Calculated properties

AlP (F-43m), perfect 60° dislocation, Burgers vector 1/2⟨110⟩, line along ⟨110⟩, glide plane (111), core structure: glide set, with a 5/7 ring and a single period, dipole array with cores 19 Å apart / r2SCAN meta-GGA (remark: not checked against measurements) / shortest Al–P bond in the Al dislocation core 2.29 Å / largest Al–P bond distance at the Al core 2.55 Å / Al–Al bond distance in the Al core 2.52 Å